{"formula": "hydroxylated hexagonal La2O3(0001), with 10.0 OH per nm²", "case": "etch step *La + *OH + HCl(g) → *La-Cl + H2O(g) (HCl turning OH into H2O), simulation cell of 1.20 nm²", "xc": "RPBE//r2SCAN+rVV10", "remark": "not checked against measurements; includes a rearrangement after desorption; the surface has many forms, and lower ones may exist; the surface is metastable, as it has a lower form", "desorption energy of the gas-phase product [eV]": -0.04}
{"formula": "product complex of the gas-phase protolysis Mo((CH3)3CN)2(N(CH3)2)2 + HI → Mo((CH3)3CN)2(N(CH3)2)I + HN(CH3)2", "case": "multiplicity: singlet", "xc": "ωB97X-D3(BJ)", "H-N bond distance (bond that forms during the reaction) [Å]": 1.02, "MBO(H–N) for the bond formed during the reaction": 0.92}
{"formula": "thermal ALD of Ti5Si3 on Si/Ti-terminated Ti5Si3(0001) from Ti(CH3CH(CH3)O)4, then SiHCl3, then H2", "case": "doses: 10 Pa for 2 s then 100 Pa for 10 s then 100 Pa for 10 s, with 5 s purges", "xc": "a mean-field microkinetic model on RPBE//rev-vdW-DF2 (worse than guessing on published processes)", "remark": "this model missed its lab check; the model has no sink for the precursor's carbon, so any that stays limits growth; some by-products' volatility is assumed; etching; that may be false, as this functional puts deposition too far uphill; the amount may depend on the film's assumed reach", "net growth per cycle (GPC) of Si at 300 °C [atoms/nm²]": -5.6, "net growth per cycle (GPC) of Ti at 300 °C [atoms/nm²]": -9.4, "net growth per cycle (GPC) of Si at 400 °C [atoms/nm²]": -5.6, "net growth per cycle (GPC) of Ti at 400 °C [atoms/nm²]": -9.4}
{"formula": "one Cd atom on free-standing monolayer 1T-HfSe2 with two Se vacancies, one in each face and as close as they can be", "xc": "rev-vdW-DF2 on r2SCAN+rVV10 geometries", "remark": "the same calculation in r2SCAN+rVV10 missed its lab check; the empty opening is metastable", "binding energy at the most stable site, relative to the free atom (positive = bound) [eV]": 1.07, "energy at the penetration transition state, referenced to the free atom [eV]": 0.12, "energy at the most stable site relative to an adatom on the pristine sheet [eV]": -0.89, "energy at the through-sheet saddle point with respect to an adatom on the defect-free sheet [eV]": 0.30}
{"formula": "amorphous Ga-Zn oxide (Ga:Zn = 1:1)", "case": "O atom (of a hydroxyl; neighbours Ga at 1.90 Å (which has 5 O), Zn at 2.02 Å (4 O); H at 0.973 Å; 0.97 Å from the defect) at interstitial H (charge +1; as a hydroxyl; nearest metals Ga at 2.4 Å, Ga at 2.4 Å, Zn at 2.5 Å, Zn at 2.6 Å and Zn at 2.9 Å)", "xc": "HSE06 ΔSCF on r2SCAN geometries", "remark": "a learned potential made the glass; without the cell's charged background, about 0.2 eV higher per unit of positive charge", "ΔBE(O 1s) relative to the O mean in the defect-free film [eV]": 1.06}
{"formula": "θ-Al2O3", "sg": "C2/m", "case": "v_Al-Mg_Al pair, charge -1, spin 3/2, on the Al site with 4 O at a mean 1.77 Å and the Al site with 6 O at a mean 1.93 Å, about Cs symmetry, nucleus: Al with 6 O at 1.82 to 1.95 Å, 4.78 Å from the atom with the most spin, mean of 2 alike", "xc": "DD-PBE0 on HSE06 geometries", "remark": "the ground state is unsure", "e²qQ/h of ²⁷Al [MHz]": 5.19, "Voronoi atomic spin population ρ [electrons]": -0.009}
{"formula": "wurtzite AlN", "sg": "P63mc", "case": "N_i-Sc_Al pair, charge +2, spin 1/2, about Cs symmetry, nucleus: Al with 4 N at 1.86 to 1.92 Å, 3.37 Å from the atom with the most spin, mean of 2 alike", "xc": "PBEsol on HSE06 geometries", "e²qQ/h of ²⁷Al [MHz]": 4.17, "Voronoi atomic spin population ρ [electrons]": 0.002}
{"formula": "Ta(OH)3I2 + H2O → Ta(OH)4I + HI (gas-phase protonolysis)", "xc": "transition-state theory with Eckart tunneling on ωB97M-V//ωB97X-D3(BJ)", "remark": "this method missed its lab check on rates; overstated, as the saddle lies below the reactants", "log10 of the per-collision reaction probability at 100 °C in the high-pressure limit": -2.3, "log10 of the per-collision reaction probability at 200 °C in the high-pressure limit": -3.0, "log10 of the per-collision reaction probability at 300 °C in the high-pressure limit": -3.3, "log10 of the per-collision reaction probability at 400 °C in the high-pressure limit": -3.6}
{"formula": "3C-GaP", "case": "v_Ga-Si_Ga pair, charge -2, Cs symmetry, local vibrational mode: the 3rd highest of 4", "xc": "r²SCAN", "harmonic vibrational frequency shift on substituting ³⁰Si for the defect's ²⁸Si [1/cm]": -7.5}
{"formula": "indium gallium oxide (amorphous, 3 In per 1 Ga)", "case": "O atom (neighbours In at 2.07 Å (which has 6 O), In at 2.14 Å (6 O), In at 2.15 Å (5 O), In at 2.61 Å (7 O); 2.58 Å from the defect) at interstitial H (charge -1; as H on metal; nearest metals In at 1.9 Å, In at 1.9 Å, In at 2.4 Å, In at 3.1 Å and In at 3.2 Å)", "xc": "r²SCAN", "remark": "not checked against measurements; a learned potential made the glass; usually not the lowest form at this charge; without the cell's charged background, about 0.2 eV higher per unit of positive charge; with the core hole its sign may differ", "initial-state O 1s core-level binding energy shift relative to the O average in the defect-free film [eV]": -0.50, "initial-state O 1s core-level binding energy shift relative to the same atom in the defect-free structure [eV]": -0.60}
{"formula": "Ca solute at the CSL-matched Cu(111)‖Ru(0001) interface", "case": "A = 0.72 nm² per solute, coincidence lattice of 13:12 surface meshes, azimuthal rotation 16.1°, Ru strained by -2.7% and -2.7%", "xc": "r²SCAN", "remark": "not checked against measurements; an idealized interface, with no sites tried inside the Ru; the conductor would break within itself first", "free-surface segregation energy of a solute from a substitutional site in bulk Cu to the Cu fracture surface (negative if bound) [eV]": -2.43}
{"formula": "elementary step Si2Cl6* → SiCl2SiCl3* + Cl* on tetragonal MoSi2(112) (Si termination) with CO pre-adsorbed at 8.1 per nm²", "case": "in-plane cell area 1.24 nm²", "xc": "RPBE//rev-vdW-DF2", "remark": "the layer has a lower arrangement that the search missed; the surface itself rearranges; the layer rearranges into a lower form than its reference; may include a further rebuilding of the surface; only an estimate, as no saddle converged; the clean surface's value is doubtful; it binds differently on the clean surface", "transition-state energy relative to that on the clean surface, both referenced to the gas phase [eV]": 0.72}
{"formula": "α-cristobalite SiO2(101) slab with 4.9 single Si–OH groups per square nanometer of surface", "case": "reaction Zr-O-H* + ZrCl4 → Zr-O-ZrCl3* + HCl (next cycle's ligand exchange; following O-H* + ZrCl4 → O-ZrCl3* + HCl and then O-ZrCl3* + H2O → O-ZrCl2(OH)* + HCl and then O-ZrCl2(OH)* + H2O → O-ZrCl(OH)2* + HCl and then O-ZrCl(OH)2* + H2O → O-Zr(OH)3* + HCl; the grafted Zr is bonded to one O and one OH of the surface), in-plane supercell area of 1.63 nm²", "xc": "transition-state theory on r2SCAN+rVV10", "remark": "this method missed its lab check on barriers; a lower path may exist; the products lie above the transition state", "decadic logarithm of the unimolecular rate constant (s⁻¹) for reaction of the adsorbed complex at 100 °C": -1.7, "decadic logarithm of the unimolecular rate constant (s⁻¹) for reaction of the adsorbed complex at 200 °C": 1.4, "decadic logarithm of the unimolecular rate constant (s⁻¹) for reaction of the adsorbed complex at 300 °C": 3.4, "decadic logarithm of the unimolecular rate constant (s⁻¹) for reaction of the adsorbed complex at 400 °C": 4.8}
{"formula": "an extra Ru atom in amorphous La2Hf2O7", "case": "charge +3, Fermi level at mid-gap, mean over cells' lowest sites", "xc": "DD-PBE0 on r2SCAN geometries", "remark": "not checked against measurements; a learned potential made the glass; the glass settled further in some cells", "insertion energy relative to an isolated Ru atom [eV]": -2.70}
{"formula": "Ag", "sg": "Fm-3m", "case": "dissolved Cd", "xc": "RPBE on r2SCAN geometries", "remark": "the same calculation in r2SCAN missed its lab check on differences between solutes", "equilibrium E_a for diffusion via vacancies, from the ground-state site [eV]": 1.11}
{"formula": "gaseous Ga(dmae)", "case": "name: (2-dimethylaminoethoxo)gallium", "xc": "binary-encounter-Bethe (BEB) theory on G0W0 levels//ωB97X-D3(BJ)", "remark": "not checked against measurements", "electron-impact TICS at 8 eV [Å²]": 0.0157, "electron-impact TICS at 10 eV [Å²]": 0.548, "electron-impact TICS at 12 eV [Å²]": 1.47, "electron-impact TICS at 15 eV [Å²]": 3.19, "electron-impact TICS at 20 eV [Å²]": 7.05, "electron-impact TICS at 30 eV [Å²]": 12.8}
{"formula": "P-4m2 phase of GaAlAs2 with oxygen substituted for 3.12% of its arsenic atoms (6.8×10²⁰ dopants per cm³)", "case": "ordered alloy, periodic neutral dopants, undoped r2SCAN lattice, site symmetry m, no SOC", "xc": "TASK on r2SCAN geometries", "remark": "not checked against measurements; another form is close in energy, and other methods may prefer it; one dopant per cell can't show mixed charge states", "host-band free-carrier density normalised to the dopant density": 0.00}
{"formula": "amorphous phase of In-Ga-Zn-O with 1:3:6 cation stoichiometry", "case": "O atom (bonded to 3 In and 1 Zn; 3.42 Å from the defect) at interstitial H (charge -1; as H on metal; nearest metals Zn at 1.6 Å, Zn at 1.8 Å, Ga at 2.5 Å, Zn at 3.1 Å and In at 3.2 Å)", "xc": "HSE06 on r2SCAN geometries", "remark": "such values missed their lab check; a learned potential made the glass; usually not the lowest form at this charge", "NQCC C_Q for ¹⁷O [MHz]": 4.15}
{"formula": "bare β-Si3N4(0001)", "case": "O atom (in C5HF6O2; bonded to C, and to Si of the surface; one of 2 alike) of reacted hexafluoroacetylacetone (enol) (split into C5HF6O2 (on N and Si) and H (on N)), coverage 0.67 per nm²", "xc": "PBEsol ΔSCF on r2SCAN+rVV10 geometries", "remark": "not checked against measurements; the surface is metastable, as it has a lower form; other products may be lower", "O 1s XPS binding-energy shift relative to O bonded to C in gaseous 1,1,1,5,5,5-hexafluoro-2,4-pentanedione [eV]": -1.22}
{"formula": "Ru(0001) (clean)", "case": "band of the wag of CH2 bonded to C and two Ru (mixed with the twist of CH2 bonded to C and two Ru; the higher in wavenumber of 2 such; one mode per cell) at the reacting site after the step Et* → CH2=CH2* + H* (earlier: Et is adsorbed alone), in-plane cell area of 1.0 nm²", "xc": "rev-vdW-DF2", "remark": "not checked against measurements; the product may have lower forms", "out-of-plane IR intensity per cell [km/mol]": 0.0}
{"formula": "amorphous phase of In-Ga-Zn-O with 10:1:1 cation stoichiometry", "case": "O atom (bonded to 4 In; 3.28 Å from the defect) at interstitial H (charge -1; as H on metal; nearest metals Ga at 1.6 Å, In at 2.9 Å, In at 3.1 Å, Zn at 3.2 Å and In at 3.3 Å)", "xc": "r²SCAN", "remark": "not checked against measurements; a learned potential made the glass; the structure isn't a minimum in HSE06; usually not the lowest form at this charge; without the cell's charged background, about 0.2 eV higher per unit of positive charge; with the core hole its sign may differ", "initial-state O 1s core-level binding energy shift relative to the O average in the defect-free film [eV]": 0.68, "initial-state O 1s core-level binding energy shift relative to the same atom in the defect-free structure [eV]": 0.04}
{"formula": "amorphous HfO2 with 6.7 OH groups/nm²", "case": "surface O atom (bonded to 2 Hf, and to Hf of the adsorbate; 0.8 Å below the adsorbate-free surface's top heavy atom) beside reacted Hf(NEtMe)4 (turned into C12H33HfN4 (with H from the slab, on O)), surface coverage 0.42 nm⁻²", "xc": "r2SCAN ΔSCF on r2SCAN+rVV10 geometries", "remark": "its lab check passed, but had no case like this; one small patch, and a learned potential made the glass; other products may be lower", "O 1s binding energy (referenced to the vacuum level of the adsorbate-free surface, calibrated to one measured line) [eV]": 534.45, "O 1s core-level shift with respect to the substrate line [eV]": 0.10, "initial-state part of BE(O 1s) − BE(substrate O 1s) [eV]": 0.02, "relaxation contribution to the O 1s chemical shift with respect to the substrate peak [eV]": 0.08}
{"formula": "reaction Zr(CH3)2Cp2(g) + Si2H6(g) → ZrSi2(s) + CpH(g) + 7/2 C2H4(g) + H2(g)", "xc": "RPBE//rev-vdW-DF2", "remark": "this method missed its lab check, putting depositions too far uphill", "ΔE_el for the reaction [eV]": 0.37, "Gibbs free energy change at 200 °C for gaseous reactants and products each at 1 bar [eV]": -1.81, "Gibbs free energy change at 300 °C for gaseous reactants and products each at 1 bar [eV]": -2.28, "Gibbs free energy change at 400 °C for gaseous reactants and products each at 1 bar [eV]": -2.74}
{"formula": "bare, unpassivated (-111) surface of the monoclinic polymorph of ZrO2", "case": "surface Zr atom (bonded to 6 O, and to N of the adsorbate; 0.8 Å below the adsorbate-free surface's top heavy atom; one of 2 alike) beside intact adsorbed SiH2(NHtBu)2, surface coverage 0.75 nm⁻²", "xc": "r2SCAN+rVV10", "shortest Zr-O bond distance [Å]": 2.03, "longest Zr–O bond [Å]": 2.39, "Zr(surface)-N(adsorbate) bond distance [Å]": 2.53}
{"formula": "carbon incorporated interstitially at the boundary between (101) twins in the C54 phase of TiSi2", "case": "1.24 solute atoms per nm², with a the shortest axis and c the longest", "xc": "GGA-PBEsol", "remark": "not checked against measurements", "segregation energy relative to the equivalent site in bulk TiSi2 (negative if bound), most stable site [eV]": -0.94}
{"formula": "bare Pd(111)", "case": "C atom (in C2H5Al; bonded to 2 H, C and Al) of reacted AlEt3 (split into C2H5Al (on Pd) and 2 × C2H5 (on Pd)), coverage 0.95 per nm²", "xc": "PBEsol ΔSCF on r2SCAN+rVV10 geometries", "remark": "not checked against measurements; other products may be lower", "core-level C 1s binding-energy shift (relative to C bonded to 2 H, C and Al in gaseous AlEt3, after adding the adsorbate-free surface's work function) [eV]": -0.56}
{"formula": "amorphous InGaZnO4 with 6.9 OH/nm²", "case": "band of the rock of CH3 bonded to Si (the highest in wavenumber of 3 such; 2 modes per cell) at the reacting site before the step O-H* + O-SiMe2(NMe2)* → (O)2SiMe2* + HNMe2 (earlier: SiMe2(NMe2)2 binds at O-H and loses NMe2 as HNMe2), in-plane cell area of 1.2 nm²", "xc": "r2SCAN+rVV10", "remark": "not checked against measurements; one small patch, and a learned potential made the glass", "out-of-plane IR intensity per cell [km/mol]": 1.2}
{"formula": "indium zinc oxide (amorphous, 1 In per 1 Zn)", "case": "O atom (bonded to 3 Zn at 1.91 to 1.95 Å), quenched structure 5, no defects", "xc": "LAK on r2SCAN geometries", "remark": "such values missed their lab check; a learned potential made the glass", "NQCC C_Q for ¹⁷O [MHz]": -3.65}
{"formula": "indium gallium oxide (amorphous, 2 In per 1 Ga)", "case": "O atom (bonded to 3 In; 3.61 Å from the defect) at an O vacancy (charge +2; the missing O was bonded to 2 In and 1 Ga; nearest metals In at 2.2 Å, In at 2.2 Å, Ga at 2.9 Å, In at 3.1 Å and Ga at 3.2 Å)", "xc": "LAK on r2SCAN geometries", "remark": "such values missed their lab check; a learned potential made the glass", "NQCC C_Q for ¹⁷O [MHz]": 5.84}
{"formula": "amorphous In-Ga-Zn oxide (In:Ga:Zn = 2:1:3)", "case": "O atom (bonded to 2 In and 1 Ga at 1.83 to 2.09 Å), defect-free, quenched sample 7", "xc": "LAK on r2SCAN geometries", "remark": "such values missed their lab check; a learned potential made the glass", "NQCC C_Q for ¹⁷O [MHz]": 3.66}
{"formula": "gallium zinc oxide (amorphous, 5 Ga per 1 Zn)", "case": "O atom (bonded to 2 Ga and 1 Zn; 3.24 Å from the defect) at an O vacancy holding one H (charge -1; as H on metal; the missing O was bonded to 3 Ga; nearest metals Ga at 1.6 Å, Ga at 2.1 Å, Ga at 2.2 Å, Zn at 3.2 Å and Ga at 3.6 Å)", "xc": "r²SCAN", "remark": "not checked against measurements; a learned potential made the glass; metals trap two of the electrons; without the cell's charged background, about 0.2 eV higher per unit of positive charge; with the core hole its sign may differ", "initial-state O 1s core-level binding energy shift relative to the O average in the defect-free film [eV]": -0.08, "initial-state O 1s core-level binding energy shift relative to the same atom in the defect-free structure [eV]": 0.01}
{"formula": "Si-I", "case": "Ni_i-Zn_Si pair, charge -1, spin 1/2, about Cs symmetry, nucleus: Ni with 5 Si at 2.30 to 2.34 Å and 1 Zn at 2.38 Å, part of the defect and with the most spin", "xc": "r2SCAN on HSE06 geometries", "Voronoi atomic spin population ρ [electrons]": 0.234}